Calculated properties

With r2SCAN, we obtain for EuGdCuS3 [Cmcm, #63] a total magnetic moment per atom of 0.00 μB per atom.
With r²SCAN+U, we obtain for AgNiF6 [R-3] an E_form of -1.49 eV atom⁻¹.
With r²SCAN with spin–orbit coupling, we obtain for KNaMgO2 [C2/c, #15] a r2SCAN Eg w/ SOC of 3.37 eV.
With r²SCAN+rVV10, we obtain for La3ZnO [Imma, #74] a per-atom electron population of the occupied O(2p) states of 4.7 and an occupied O 2p band centre relative to EF of -5.48 eV.
With r2SCAN, we obtain for BiCu2AlS4 [I-42m, #121] an elastic shear modulus of 8.4 GPa, a modulus of elasticity in tension of 24.2 GPa, a Poisson's ratio (μ) of 0.44, a calculated density of 4.85 g/cm^3, a bulk modulus of 72.2 GPa and an elastic anisotropy (universal index) of 1.7.
Calculations on Ti3Cu4Si4 [Immm] with r²SCAN with spin–orbit coupling yield a magnetocrystalline anisotropy constant of 0.0077 MJ/m³, a MCA energy of 0.0024 meV per magnetic atom and a magnetic polarization J (spin only) of 0.10 T.
Calculations on Ag3SbI2F6 [C2/m, #12] with r2SCAN yield an energy above the convex hull of 0.0 meV per atom, a cohesive energy Ec of 3.17 eV atom⁻¹, a calculated density of 5.35 g/cm^3 and a ΔHf (incl. SOC) of -1.583 eV atom⁻¹.
Calculations on AgCuSe (silver copper selenide) [Cm, #8] with r2SCAN yield a ⟨V_Bader⟩(Ag) of 21.0 Å³, a ⟨V_Bader⟩(Cu) of 14.6 Å³ and a ⟨V_Bader⟩(Se) of 25.4 Å³.
With r²SCAN+U, we obtain for Ba7Fe7F34 [C2/m, #12] a compression modulus of 57 GPa.
With r2SCAN, we obtain for TiNb2Bi [Cmcm, #63] a computed VBM–CBM gap of 0.00 eV.
Calculations on Ca7H12At2 [P-6, #174] with r2SCAN yield an average electron effective mass of 2.40 m0.
With r2SCAN, we obtain for Sr3Pt7Zn2 [R-3m, #166] (remark: metallic, and in good metals electrons carry most of the heat) a bulk modulus divided by modulus of rigidity of 2.36, a longitudinal speed of sound of 4.02 km s⁻¹, a sound velocity vT (shear mode) of 2.09 km s⁻¹, an average sound velocity of 2.34 km s⁻¹, a θ_Debye of 261 K and a minimal lattice thermal conductivity (k_min) of 0.64 W m⁻¹ K⁻¹.
Calculations on LiFeF6 [P42nm, #102] with HSE06 yield a largest sphere-integrated Fe moment magnitude of 2.54 μB.
Calculations on CaMnIrGe2 [I-4m2] with r2SCAN yield a size of the spin moment per manganese atom with spin-orbit interaction included of 3.43 μB.
Calculations on BaAuIn [P-62m, #189] with r2SCAN yield a ⟨V_Bader⟩(Ba) of 27.3 Å³, a ⟨V_Bader⟩(Au) of 32.1 Å³ and a ⟨V_Bader⟩(In) of 28.6 Å³.
With HSE06, we obtain for Na2CaPd2O6 [C2/m, #12] a computed VBM–CBM gap of 2.62 eV.